Q: What does LDA give for Ruddlesden-Popper Ba2TiO4 ((001) film at +2% biaxial strain, space group Cmcm, the ideal Ruddlesden-Popper cell's axes a ≤ b) (remark: the same calculation in PBEsol on the r2SCAN+rVV10 structure missed its lab check)?
A: The high-frequency dielectric constant along a is 5.08, the high-frequency dielectric constant along b is 5.08 and the high-frequency relative permittivity parallel to the c axis is 5.06.

Q: What does PBEsol on r2SCAN+rVV10 geometries give for (Al, P) co-doped anatase TiO$_{2}$ (1 Al_Ti + 1 P_Ti in 16 f.u.) (minimum-energy configuration among those examined, symmetry P1, at zero applied stress, ideal anatase axes ordered a ≤ b) (remark: this method missed its lab check)?
A: The high-frequency dielectric constant along a is 6.48, the high-frequency dielectric constant along b is 5.99 and the high-frequency relative permittivity parallel to the c axis is 5.62.